formula, system, theory, remark, thermodynamic threshold (T = 0 K) [eV]
the gas-phase dissociative electron attachment e⁻ + i-C3F7OCH3 → i-C3F7⁻ + OCH3, parent molecule: heptafluoroisopropyl methyl ether, ωB97M-V//ωB97X-D3(BJ), not checked against measurements, 1.31
gas-phase dissociative ionization e⁻ + MoO(OMe) → Mo(OMe)⁺ + O + 2 e⁻, -, PBE0-D3(BJ)//ωB97X-D3(BJ), not checked against measurements, 13.67
gas-phase dissociative electron attachment e⁻ + P(tBu) → P + tBu⁻, -, ωB97M-V//ωB97X-D3(BJ), not checked against measurements, 2.57
the gas-phase dissociative electron attachment e⁻ + Y(SH) → Y + SH⁻, -, B2GP-PLYP-D3(BJ)//ωB97X-D3(BJ), not checked against measurements; an atom's spin-orbit lowering may be too small, 1.79
dissociative electron attachment to gas-phase InOI yielding O⁻ and InI, -, ωB97M-V//ωB97X-D3(BJ), not checked against measurements, 0.76
the gas-phase dissociative electron attachment e⁻ + CHBrI2 → CHI2 + Br⁻, -, CCSD(T)//ωB97X-D3(BJ), not checked against measurements, -0.81
gas-phase dissociative electron attachment e⁻ + YH(NHMe)2 → Y(NHMe)2⁻ + H, -, PBE0-D3(BJ)//ωB97X-D3(BJ), not checked against measurements, 2.22
gas-phase ion-pair process e⁻ + ZrCl3(NH2) → ZrCl3⁺ + NH2⁻ + e⁻, -, ωB97M-V//ωB97X-D3(BJ), not checked against measurements, 11.45
gas-phase dissociative electron attachment e⁻ + BMe3(NH3) → BMe2(NH3) + CH3⁻, -, PBE0-D3(BJ)//ωB97X-D3(BJ), not checked against measurements, 4.04
the gas-phase ion-pair formation e⁻ + Al(OAc) → Al⁺ + OAc⁻ + e⁻, -, ωB97M-V//ωB97X-D3(BJ), not checked against measurements, 7.94
the gas-phase dissociative ionization e⁻ + AlCl2(OMe) → AlCl(OMe)⁺ + Cl + 2 e⁻, -, CCSD(T)//ωB97X-D3(BJ), not checked against measurements, 12.34
the gas-phase ion-pair formation e⁻ + IF6 → IF5⁺ + F⁻ + e⁻, -, r²SCAN-D4//ωB97X-D3(BJ), not checked against measurements, 10.49